First-principles data

With PBEsol, we obtain for TaGaO4 [No. 119] a lattice constant a of 3.820 Å, a lattice constant c of 10.02 Å, a density of 7.149 g/cm³, a mean distance to the nearest neighbour of 1.965 Å and a mean distance from Ta to its 6 nearest neighbours of 1.972 Å.

Calculations on Hf2CH [No. 166] with PBEsol yield a lattice constant a of 3.270 Å and a lattice constant c of 15.45 Å.

With rVV10, we obtain for MoWSn2S8 [No. 25] a lattice constant a of 3.433 Å, a lattice constant b of 11.75 Å and a lattice constant c of 6.461 Å.

Calculations on P substituting for C (P_C) in Al2CS [No. 160] (under -2% of biaxial strain in the (0001) plane (on the ordered crystal's own axes), 1 in 7) with PBE yield a lattice constant a of 3.386 Å, a lattice constant c of 18.55 Å, a mean distance from the doped site to its 4 nearest neighbours of 2.295 Å and a change in volume per atom of 0.899 %.

With PBEsol, we obtain for BiMg2Li2As [No. 25] a lattice constant a of 4.052 Å, a lattice constant b of 12.54 Å and a lattice constant c of 7.048 Å.

Calculations on Zr2Si [No. 140] with PBEsol yield a lattice constant a of 6.557 Å and a lattice constant c of 5.268 Å. Measurements on it find a = 6.609, c = 5.298 Å (C16).

Calculations on FeNbSe4 [Cm] with PBE+D3(BJ) yield a lattice constant a of 12.65 Å, a lattice constant b of 3.376 Å, a lattice constant c of 5.571 Å, a density of 6.555 g/cm³, a mean distance to the nearest neighbour of 2.439 Å and a β of the conventional cell of 98.44 °.

Calculations on SnMoSe4 [P-6m2] with PBE+D3(BJ) yield a lattice constant a of 3.511 Å and a lattice constant c of 12.47 Å.

Calculations on As substituting for Se (site 1 of 3) in Hf2TiS3Se3 [P3m1] (1 in 12) with PBE+D3(BJ) yield a lattice constant a of 3.595 Å, a lattice constant c of 17.32 Å, a mean distance from the doped site to its 3 nearest neighbours of 2.600 Å and a change in volume per atom of -1.181 %.

With PBE, we obtain for ZnHgCdS3 [No. 156] (under +2% of biaxial strain in the (0001) plane (on the ordered crystal's own axes)) a lattice constant a of 4.170 Å and a lattice constant c of 9.921 Å.

Calculations on Te substituting for P (Te_P) in Ga3Sb2P [No. 44] (11.1% Te) with r²SCAN yield a lattice constant a of 4.234 Å, a lattice constant b of 12.55 Å, a lattice constant c of 5.904 Å, a mean distance from the doped site to its 4 nearest neighbours of 2.711 Å and a change in volume per atom of 1.857 %.

Calculations on Zn substituting for Fe in FeCoPtNi [P2/m] (12.5% Zn) with PBEsol yield a lattice constant a of 4.349 Å, a lattice constant b of 2.633 Å, a lattice constant c of 4.404 Å, a mean distance from the doped site to its 12 nearest neighbours of 2.600 Å and a change in volume per atom of 0.293 %.

Calculations on ordered ThSi0.5Ge0.5 [No. 26] with r²SCAN yield a lattice constant a of 4.275 Å, a lattice constant b of 5.944 Å and a lattice constant c of 7.917 Å.

With r²SCAN, we obtain for In substituting for Mg in MgNi2Ga [Fm-3m] (1 in 8) a lattice constant a of 5.872 Å, a mean distance from the doped site to its 8 nearest neighbours of 2.561 Å and a change in volume per atom of 1.230 %.

Calculations on Ag substituting for Pd (next to 4 Fe, 2 Ni, 4 Pd and 2 Pt) in Fe3PtPd4Ni4 [Pm] (12.5% Ag) with PBE yield a lattice constant a of 5.410 Å, a lattice constant b of 3.665 Å, a lattice constant c of 8.497 Å, a mean distance from the doped site to its 12 nearest neighbours of 2.732 Å and a change in volume per atom of 0.707 %.

Calculations on O substituting for N (O_N) (site 1 of 2) in β-Si3N4 [No. 176] (1 in 16) with PBEsol yield a lattice constant a of 7.580 Å, a lattice constant c of 2.968 Å, a mean distance from the doped site to its 3 nearest neighbours of 1.802 Å and a change in volume per atom of 0.647 %.

With r²SCAN, we obtain for S substituting for C (S_C) (next to 6 Mo) in ordered W0.25Mo0.75C [No. 194] (1 in 16) a lattice constant a of 5.875 Å, a lattice constant c of 5.745 Å, a mean distance from the doped site to its 6 nearest neighbours of 2.340 Å and a change in volume per atom of 2.195 %.

Calculations on AlGa2Sc2N5 [No. 166] with PBEsol yield a lattice constant a of 3.051 Å and a lattice constant c of 36.79 Å.

Calculations on Sn4As3 [No. 166] with PBEsol yield a lattice constant a of 4.084 Å and a lattice constant c of 35.83 Å. As measured, it has a = 4.09, c = 36.06 Å (laitakarite type).

Calculations on GaInAsSb [No. 156] with PBE yield a lattice constant a of 4.371 Å, a lattice constant c of 7.264 Å, a density of 5.267 g/cm³, a mean distance to the nearest neighbour of 2.656 Å and a shortest distance between two atoms of 2.624 Å.

Calculations on Nb substituting for W in TaWTe4 [P-6m2] (1 in 4) with rev-vdW-DF2 yield a lattice constant a of 3.646 Å, a lattice constant c of 13.61 Å, a mean distance from the doped site to its 6 nearest neighbours of 2.792 Å and a change in volume per atom of -1.365 %.

Calculations on rocksalt GeC [No. 225] with PBEsol yield a lattice constant a of 4.344 Å, a density of 6.859 g/cm³, a mean distance to the nearest neighbour of 2.172 Å and a shortest distance between two atoms of 2.172 Å.

With PBEsol, we obtain for ordered Hf0.8Ti0.2N [No. 12] a lattice constant a of 10.43 Å, a lattice constant b of 3.143 Å and a lattice constant c of 7.697 Å.

With PBE, we obtain for Sn4CuAg11 [No. 42] a lattice constant a of 9.571 Å, a lattice constant b of 12.01 Å and a lattice constant c of 10.62 Å.